{"compound": "orthorhombic YF3", "system": "C interstitial (C_i)", "method": "DD-RSH-CAM", "remark": "the guest may have taken a host atom's site; this charge state isn't settled", "distance between C and its nearest neighbor Y in the -3 charge state [angstrom]": 2.25}